First-principles data

| Compound | System | Functional | Remark | Reaction energy (from the separated reactants to the adsorbed products) [eV] | Reaction energy (from the separated reactants to the separated products) [eV] |
|---|---|---|---|---|---|
| non-crystalline HfO2 with 6.7 surface OH groups per square nanometer | reaction O-H* + MoO2Cl2 → O-MoO2Cl* + HCl at a full inhibitor layer of 3-hexyne (bound by hexyne + H* → C6H11*; 2.5 per nm²), less one molecule per cell,, cell footprint 1.19 nm² | rev-vdW-DF2//r2SCAN+rVV10 | not checked against measurements; one patch of a glass that a learned potential made | -0.99 | -0.48 |